| Formula | Symmetry | System | Functional | Result |
|---|---|---|---|---|
| monoclinic Al1 Be2 Cu1 Se4 | Pc, monoclinic | - | r2SCAN | density 4.56 g cm⁻³; energy above the convex hull of competing phases 20 meV/atom; atomization energy per atom 3.98 eV per atom |
| orthorhombic Cs2 Mg1 Sn1 | Cmcm, orthorhombic | - | r²SCAN with spin-orbit coupling | spin splitting at the top of the valence band with the r2SCAN meta-GGA 0.000 meV; Rashba spin-orbit coupling strength at the top of the valence band in r2SCAN 0.00 eV Å; r2SCAN spin splitting at the conduction band minimum 0.000 meV; Rashba coupling strength αR at the bottom of the conduction band in r2SCAN 0.00 eV Å; valley splitting at the valence band maximum (r2SCAN) 0.000 meV |
| KLiSb2O6 | P-31m | - | HSE06 | calculated smallest direct band-gap energy Eg,dir 5.25 eV; density 4.21 g cm⁻³ |
| tetragonal Fe2 Ir2 Mn1 Pt1 | P4/mmm, tetragonal | - | PBE | formation enthalpy -0.18 eV per atom |
| monoclinic Ba2 Lu1 O6 U1 | P21/c, monoclinic | - | PBE | maximum magnetic moment on an individual atom 0.85 μB; magnetisation μ0M 0.07 T; energy change from FM to the most stable non-FM ordering 0.0 meV per magnetic atom |
| hexagonal Bi2 Hf6 Tc1 | P-62m, hexagonal | - | r2SCAN | magnetization M 0.00 μ_B/atom |
| double perovskite NaCa2IO6 | - | - | PBE | formation enthalpy -1.78 eV per atom |
| tetragonal Fe1 K2 O4 Zn1 | I-4, tetragonal | double counting: following, kelvin: 1200 | PBEsol+DMFT at 1200 K, paramagnetic | Eg (DMFT, paramagnetic) 1.2 eV; largest long-lived local moment along one axis in paramagnetic DMFT 3.8 μB; largest DMFT instantaneous on-site magnetic moment (z component) 3.88 μB |